{"compound": "HfSrTeO6", "space_group": "P-31c, trigonal", "system": "electron transport", "method": "r2SCAN+SOC", "thermoelectric power at 600 K and a carrier density of 1e+18 cm⁻³ [μV K⁻¹]": -560, "thermoelectric power at 600 K and a carrier density of 1e+19 cm⁻³ [μV K⁻¹]": -363, "thermoelectric power at 600 K and a carrier density of 1e+20 cm⁻³ [μV K⁻¹]": -184, "thermoelectric power at 600 K and a carrier density of 1e+21 cm⁻³ [μV K⁻¹]": -62}
{"compound": "Mn6OF11", "space_group": "Cm, monoclinic", "method": "HSE06 hybrid DFT", "high-frequency dielectric constant": 2.71, "optical refractive index": 1.65, "n_max − n_min": 0.210, "below-gap reflectance": 0.060, "electronic contribution to the polarizability [Å³ per formula unit]": 19.9}
{"compound": "Mg5CaS6", "space_group": "C2/m, monoclinic", "method": "r2SCAN meta-GGA", "effective LO phonon energy ħω_LO [meV]": 47}
{"compound": "LiP5", "space_group": "Pna21", "method": "r2SCAN+SOC", "conductivity-to-relaxation-time ratio (undoped, a direction, 900 K) [×10¹⁸ per Ω m s]": 0.00083, "undoped electrical conductivity over relaxation time along the b axis at 900 K [×10¹⁸ per Ω m s]": 0.0012, "relaxation-time-normalized electrical conductivity of the undoped crystal parallel to the c axis at 900 K [×10¹⁸ per Ω m s]": 0.0017}